When the gas-phase dissociative electron attachment e⁻ + SnH3F → SnH3⁻ + F is calculated with PBE0-D3(BJ)//ωB97X-D3(BJ) (remark: not checked against measurements), the thermochemical reaction threshold ΔE(0 K) is 3.04 eV.

We ran B2GP-PLYP-D3(BJ)//ωB97X-D3(BJ) on the electron-induced loss of a singly charged bromine cation from gas-phase ZrCl2Br2 leaving neutral ZrCl2Br and 2 free electrons (remark: not checked against measurements) and found that its thermochemical reaction threshold ΔE(0 K) is 15.98 eV.

We ran ωB97M-V//ωB97X-D3(BJ) on the gas-phase dissociative electron attachment e⁻ + SnH2(OMe) → SnH(OMe)⁻ + H (remark: not checked against measurements) and found that its thermochemical reaction threshold ΔE(0 K) is 0.60 eV.

We ran CCSD(T)//ωB97X-D3(BJ) on the gas-phase dissociative electron attachment e⁻ + PH2I → PH2⁻ + I (remark: not checked against measurements) and found that its thermochemical reaction threshold ΔE(0 K) is 0.84 eV.

We ran ωB97M-V//ωB97X-D3(BJ) on the gas-phase ion-pair dissociation e⁻ + InI2 → InI⁺ + I⁻ + e⁻ (remark: not checked against measurements) and found that its thermochemical reaction threshold ΔE(0 K) is 6.76 eV.

When the gas-phase ion-pair formation e⁻ + MoCl3(PMe3)2 → MoCl3(PMe3)⁻ + PMe3⁺ + e⁻ is calculated with ωB97M-V//ωB97X-D3(BJ) (remark: not checked against measurements), the thermochemical reaction threshold ΔE(0 K) is 7.03 eV.

When the gas-phase dissociative electron attachment e⁻ + Hguan → CH3CHNHC(N(CH3)2)NCH(CH3)2⁻ + CH3 (parent molecule: N,N'-diisopropyl-N'',N''-dimethylguanidine) is calculated with PBE0-D3(BJ)//ωB97X-D3(BJ) (remark: not checked against measurements), the thermochemical reaction threshold ΔE(0 K) is 3.23 eV.

We ran PBE0-D3(BJ)//ωB97X-D3(BJ) on the gas-phase dissociative ionization e⁻ + BHMe2 → BMe2⁺ + H + 2 e⁻ (remark: not checked against measurements) and found that its thermochemical reaction threshold ΔE(0 K) is 10.30 eV.

We ran B2GP-PLYP-D3(BJ)//ωB97X-D3(BJ) on the gas-phase dissociative electron attachment e⁻ + GeMe3(NEt2) → GeMe3 + NEt2⁻ (remark: not checked against measurements) and found that its thermochemical reaction threshold ΔE(0 K) is 2.58 eV.

When the gas-phase dissociative electron attachment e⁻ + Mo(NtBu)(NMe2) → Mo(NtBu)⁻ + NMe2 is calculated with PBE0-D3(BJ)//ωB97X-D3(BJ) (remark: not checked against measurements), the thermochemical reaction threshold ΔE(0 K) is 2.85 eV.

When the gas-phase dissociative electron attachment e⁻ + TiCp(OH)3 → TiCp(OH)2⁻ + OH is calculated with ωB97M-V//ωB97X-D3(BJ) (remark: not checked against measurements; a ground state's spin is unsure), the thermochemical reaction threshold ΔE(0 K) is 3.82 eV.

When the gas-phase dissociative ionization e⁻ + CoCp(CO)(PH3) → Co(CO)(PH3)⁺ + Cp + 2 e⁻ is calculated with r2SCAN-D4//ωB97X-D3(BJ) (remark: not checked against measurements), the thermochemical reaction threshold ΔE(0 K) is 10.06 eV.

We ran B2GP-PLYP-D3(BJ)//ωB97X-D3(BJ) on the electron-attachment-induced cleavage of vapor-phase CH3Cl into neutral CH3 and the atomic chlorine anion (remark: not checked against measurements) and found that its thermochemical reaction threshold ΔE(0 K) is -0.07 eV.

We ran CCSD(T)//ωB97X-D3(BJ) on the gas-phase dissociative electron attachment e⁻ + GeMe2Br → GeMe2 + Br⁻ (remark: not checked against measurements; a structure keeps a stray imaginary mode) and found that its thermochemical reaction threshold ΔE(0 K) is -0.76 eV.

When the electron-attachment-induced cleavage of vapor-phase SiH3SiH into neutral Si(SiH3) and the atomic hydrogen anion is calculated with ωB97M-V//ωB97X-D3(BJ) (remark: not checked against measurements), the thermochemical reaction threshold ΔE(0 K) is 2.47 eV.

We ran B2GP-PLYP-D3(BJ)//ωB97X-D3(BJ) on the gas-phase ion-pair dissociation e⁻ + CrOCl2 → CrOCl⁺ + Cl⁻ + e⁻ (remark: not checked against measurements; spin-contaminated; a ground state's spin is unsure) and found that its thermochemical reaction threshold ΔE(0 K) is 9.63 eV.